First-principles data

Formula & Symmetry & Case & Functional & ε(0) \\
\hline
ZnHgTi$_{2}$O$_{6}$ & R3 & [0001] axis strained uniaxially by +2.4% & DFT-r2SCAN & 29.5 \\